Simulation summary

r2SCAN+rVV10 on rescaled PBEsol geometries run on cobalt metal (P6_3/mmc, no. 194), cleavage along a (0001) plane doped with Ti at Co sites, 4.78 Ti per nm² or 1 per 4 primitive cells of the plane, neutral cell, cut between atomic planes 1.98 Å apart (remark: not checked against measurements) finished: change in the rigid work of separation per Ti atom (from the pure crystal's) = -0.04 eV, peak traction (in rigid separation, estimated at PBEsol's peak opening) = 35.4 GPa, relative change in the peak traction (from the pure crystal's, estimated at PBEsol's peak opening) = -3.8 %